| compound | symmetry | system | functional | remark | result |
|---|---|---|---|---|---|
| Ta5NbRh2 | P-4m2 | - | BEEF-vdW | - | average DOS within approximately ±0.4 eV of the Fermi level 0.730 states/eV per atom |
| Pd4CuIn3 | P4/mmm, #123 | - | DFT-PBEsol | - | average DOS within approximately ±0.4 eV of the Fermi level 0.345 states/eV per atom |
| ScInTiZnN | Pmmm, #47 | - | BEEF-vdW | - | average DOS within approximately ±0.4 eV of the Fermi level 0.713 states/eV per atom; mixing enthalpy with respect to P4/mmm Sc2TiZnN and P4/mmm In2TiZnN -36.55 meV atom⁻¹ |
| Sc6Sn2O | Fm-3m | neutral Sc vacancy, 36-atom cell | r2SCAN+SOC | - | average DOS within approximately ±0.4 eV of the Fermi level 1.091 states/eV per atom |
| Ti6Ga2P | P-62m, #189 | Ge on the Ga site (GeGa), 1 out of 6 | r2SCAN+SOC | - | average DOS within approximately ±0.4 eV of the Fermi level 0.782 states/eV per atom |
| MoNi9Al2 | P4/mmm, #123 | Fe on the Ni site (FeNi) (site 3 of 4), 1 out of 36 | DFT-r2SCAN | - | average DOS within approximately ±0.4 eV of the Fermi level 0.640 states/eV per atom; spin polarization P close to the Fermi level -9.94 %; total magnetic moment per cell 3.384 Bohr magnetons; maximum local spin moment 2.917 Bohr magnetons |
| TiVN | P21/c | - | DFT-PBEsol | - | average DOS within approximately ±0.4 eV of the Fermi level 0.617 states/eV per atom |
| TiNb5C3 | R3 | - | DFT (LDA) | - | average DOS within approximately ±0.4 eV of the Fermi level 0.629 states/eV per atom |
| Sc4RhNi2Zn | R-3m, #166 | Ga on the Zn site (GaZn), 1 out of 4 | DFT-r2SCAN | - | average DOS within approximately ±0.4 eV of the Fermi level 0.609 states/eV per atom |
| Zr5Al2Sn | Fmmm | - | DFT-HSE06 | - | average DOS within approximately ±0.4 eV of the Fermi level 0.879 states/eV per atom |
| WMo2Al8 | C2/m, #12 | - | DFT-r2SCAN | - | average DOS within approximately ±0.4 eV of the Fermi level 0.167 states/eV per atom |
| La2PdZnAs2O2 | P-4m2 | - | DFT-r2SCAN | - | average DOS within approximately ±0.4 eV of the Fermi level 0.378 states/eV per atom |
| W2TiMoTe8 | Pmm2 | neutral Te interstitial, 24-atom cell | rev-vdW-DF2 | - | average DOS within approximately ±0.4 eV of the Fermi level 0.275 states/eV per atom |
| Ti3TaN | Pm-3m, #221 | neutral N monovacancy (VN), supercell of 40 atoms | GAM | - | average DOS within approximately ±0.4 eV of the Fermi level 0.749 states/eV per atom |
| Ag2InNiF8 | P2/m, #10 | - | MVS | - | average DOS within approximately ±0.4 eV of the Fermi level 0.607 states/eV per atom; spin polarization P close to the Fermi level -38.25 %; maximum local spin moment 1.862 Bohr magnetons |
| IrNi3Ge2 | Pmc21 | - | DFT-r2SCAN | - | average DOS within approximately ±0.4 eV of the Fermi level 0.387 states/eV per atom |
| YSc2RhAl3Si2 | Amm2, #38 | neutral Sc monovacancy (VSc), supercell of 36 atoms | HISS | - | average DOS within approximately ±0.4 eV of the Fermi level 0.181 states/eV per atom |
| ordered TiRhNiGa0.5Al0.5 | P-4m2, #115 | neutral Al on the Ga site (AlGa), supercell of 32 atoms | DFT-HSE06 | - | average DOS within approximately ±0.4 eV of the Fermi level 0.603 states/eV per atom |
| RuO2 | Pa-3 | Al substituting for Ru, 1 in 8 | optPBE-vdW | - | average DOS within approximately ±0.4 eV of the Fermi level 0.607 states/eV per atom |
| Ir5Al | Cmmm, #65 | Fe on the Ir site (FeIr) (site 1 of 3), 1 out of 30 | HSE12s | - | average DOS within approximately ±0.4 eV of the Fermi level 0.606 states/eV per atom; spin polarization P close to the Fermi level 2.02 %; total magnetic moment per cell 3.954 Bohr magnetons; maximum local spin moment 3.837 Bohr magnetons |
| 1T-TiTe2 | P-3m1, #164 | Sb on the Ti site (SbTi), 1 out of 9 | HSE06+D3(BJ) | - | average DOS within approximately ±0.4 eV of the Fermi level 0.286 states/eV per atom |
| Co5NiB2 | Pmn2_1, #31 | - | HSEsol | - | average DOS within approximately ±0.4 eV of the Fermi level 0.236 states/eV per atom; spin polarization P close to the Fermi level -18.24 %; maximum local spin moment 1.876 Bohr magnetons |
| SrMo6Se8 | R-3 | Te substituting for Se (3-fold site), 1 in 16 | optPBE-vdW | - | average DOS within approximately ±0.4 eV of the Fermi level 0.384 states/eV per atom |
| MgLa2Sn8 | P4/mmm, #123 | neutral Sn monovacancy (VSn) (site 2 of 3), supercell of 33 atoms | HISS | - | average DOS within approximately ±0.4 eV of the Fermi level 0.440 states/eV per atom |
| Os3O6Br5Cl | Fmm2, #42 | - | vdW-DF-cx | doubtful: the average over energy may be far from the value at the Fermi level itself, and can even change the other way | average DOS within approximately ±0.4 eV of the Fermi level 0.680 states/eV per atom |
| Au4InSn5 | C2/m, #12 | Li on the Au site (LiAu) (next to 2 In and 4 Sn), 1 out of 20 | DFT-r2SCAN | - | average DOS within approximately ±0.4 eV of the Fermi level 0.365 states/eV per atom |
| SrMg2Rh | R3m, #160 | - | DFT-r2SCAN | - | average DOS within approximately ±0.4 eV of the Fermi level 0.473 states/eV per atom |
| L10 AuCu | P4/mmm, #123 | Mo on the Au site (MoAu), 1 out of 16 | DFT-HSE06 | - | average DOS within approximately ±0.4 eV of the Fermi level 0.266 states/eV per atom |
| Pt5Al3 | Pbam, #55 | Pd on the Pt site (PdPt) (next to 5 Al and 7 Pt), 1 out of 20 | DFT-PBEsol | - | average DOS within approximately ±0.4 eV of the Fermi level 0.292 states/eV per atom |
| ordered Ta0.5Nb1.5Co3Cu | Cm, #8 | neutral Cu on the Nb site (CuNb) (next to 10 Co, 2 Cu, 3 Nb and 1 Ta), supercell of 36 atoms | DFT-r2SCAN | - | average DOS within approximately ±0.4 eV of the Fermi level 1.144 states/eV per atom |
| WCoPt2 | Cmcm, #63 | - | optPBE-vdW | - | average DOS within approximately ±0.4 eV of the Fermi level 0.938 states/eV per atom; spin polarization P close to the Fermi level -17.46 %; maximum local spin moment 0.470 Bohr magnetons |
| Ta6VMo5C2N6 | Cm, #8 | short dopant–dopant distance | DFT-HSE06 | - | average DOS within approximately ±0.4 eV of the Fermi level 0.345 states/eV per atom |